crystal & space group & functional & result \\
\hline
Ba2Pt3AgSb4 & P-4m2 & r²SCAN+rVV10 & mean Bader atomic volume of barium 25.5 Å^3; mean Bader atomic volume of platinum 25.6 Å^3; mean Bader atomic volume of silver 20.6 Å^3; mean Bader atomic volume of antimony 24.1 Å^3 \\
Sr6ZnGa & I4/mmm & DFT (r2SCAN) & mean Bader atomic volume of strontium 38.7 Å^3; mean Bader atomic volume of zinc 49.1 Å^3; mean Bader atomic volume of gallium 53.4 Å^3 \\
PbCdInBr5 & C2/c & r²SCAN+rVV10 & mean Bader atomic volume of lead 25.6 Å^3; mean Bader atomic volume of cadmium 21.4 Å^3; mean Bader atomic volume of indium 33.7 Å^3; mean Bader atomic volume of bromine 40.7 Å^3 \\
Ba3Pd2As2 & Immm & r²SCAN+rVV10 & mean Bader atomic volume of barium 28.6 Å^3; mean Bader atomic volume of palladium 25.3 Å^3; mean Bader atomic volume of arsenic 33.0 Å^3 \\
BiInBr4 & C2/c & r²SCAN+rVV10 & mean Bader atomic volume of bismuth 22.1 Å^3; mean Bader atomic volume of indium 31.7 Å^3; mean Bader atomic volume of bromine 38.6 Å^3 \\
C10H12N6O2 & P21/c & r²SCAN+rVV10 & mean Bader atomic volume of carbon 9.2 Å^3; mean Bader atomic volume of hydrogen 4.4 Å^3; mean Bader atomic volume of oxygen 20.3 Å^3; mean Bader atomic volume of nitrogen 13.3 Å^3 \\
Zn2Al & P-3m1 & DFT (r2SCAN) & mean Bader atomic volume of zinc 15.5 Å^3; mean Bader atomic volume of aluminum 13.8 Å^3 \\
Tb3Zn11 & Immm & DFT (r2SCAN) & mean Bader atomic volume of terbium 17.6 Å^3; mean Bader atomic volume of zinc 17.4 Å^3 \\
Ca3Ni2Si7 & Cmmm & DFT (r2SCAN) & mean Bader atomic volume of calcium 12.4 Å^3; mean Bader atomic volume of nickel 15.6 Å^3; mean Bader atomic volume of silicon 19.3 Å^3 \\
Fe3Rh & Fm-3m & DFT (r2SCAN) & mean Bader atomic volume of iron 11.2 Å^3; mean Bader atomic volume of rhodium 16.8 Å^3 \\
Ca2PbCuF8 & P-1 & r²SCAN+U & mean Bader atomic volume of calcium 11.8 Å^3; mean Bader atomic volume of lead 19.9 Å^3; mean Bader atomic volume of copper 10.6 Å^3; mean Bader atomic volume of fluorine 14.4 Å^3 \\
CaPbGeCl6 & P42nm & r²SCAN+rVV10 & mean Bader atomic volume of calcium 13.3 Å^3; mean Bader atomic volume of lead 24.2 Å^3; mean Bader atomic volume of germanium 16.5 Å^3; mean Bader atomic volume of chlorine 34.2 Å^3 \\
Sr3Mg2Al9 & Immm & DFT (r2SCAN) & mean Bader atomic volume of strontium 19.5 Å^3; mean Bader atomic volume of magnesium 7.9 Å^3; mean Bader atomic volume of aluminum 27.3 Å^3 \\
BaPd9Ge2 & I41/amd & DFT (r2SCAN) & mean Bader atomic volume of barium 23.4 Å^3; mean Bader atomic volume of palladium 17.1 Å^3; mean Bader atomic volume of germanium 13.7 Å^3 \\
C8H5CuN7O2 & P-1 & r²SCAN+rVV10 & mean Bader atomic volume of copper 9.4 Å^3; mean Bader atomic volume of carbon 9.9 Å^3; mean Bader atomic volume of oxygen 15.0 Å^3; mean Bader atomic volume of nitrogen 13.0 Å^3; mean Bader atomic volume of hydrogen 6.4 Å^3 \\
PtCu2Au & Cmmm & DFT (r2SCAN) & mean Bader atomic volume of platinum 17.7 Å^3; mean Bader atomic volume of copper 10.4 Å^3; mean Bader atomic volume of gold 17.1 Å^3 \\
W3B2 & Immm & DFT (r2SCAN) & mean Bader atomic volume of tungsten 13.8 Å^3; mean Bader atomic volume of boron 8.4 Å^3 \\
TlAl(CO3)2 & R-3 & DFT (r2SCAN) & mean Bader atomic volume of thallium 30.1 Å^3; mean Bader atomic volume of aluminum 3.2 Å^3; mean Bader atomic volume of carbon 3.1 Å^3; mean Bader atomic volume of oxygen 13.6 Å^3 \\
RbTlUCl6 & P-31c & r²SCAN+U & mean Bader atomic volume of rubidium 29.7 Å^3; mean Bader atomic volume of thallium 33.6 Å^3; mean Bader atomic volume of uranium 19.1 Å^3; mean Bader atomic volume of chlorine 36.4 Å^3 \\
Ta2Zn3Al3 & Pmmm & DFT (r2SCAN) & mean Bader atomic volume of tantalum 19.8 Å^3; mean Bader atomic volume of zinc 15.4 Å^3; mean Bader atomic volume of aluminum 11.7 Å^3 \\
FePd6Cu & P4/mmm & DFT (r2SCAN) & mean Bader atomic volume of iron 10.5 Å^3; mean Bader atomic volume of palladium 15.4 Å^3; mean Bader atomic volume of copper 11.4 Å^3 \\
Ti2WAl & P4/mmm & DFT (r2SCAN) & mean Bader atomic volume of titanium 11.0 Å^3; mean Bader atomic volume of tungsten 23.4 Å^3; mean Bader atomic volume of aluminum 19.1 Å^3 \\
KCeBr3 & C2/m & r²SCAN+U & mean Bader atomic volume of potassium 21.8 Å^3; mean Bader atomic volume of cerium 25.0 Å^3; mean Bader atomic volume of bromine 41.2 Å^3 \\
Ag2Zn & P-62m & DFT (r2SCAN) & mean Bader atomic volume of silver 17.5 Å^3; mean Bader atomic volume of zinc 13.4 Å^3 \\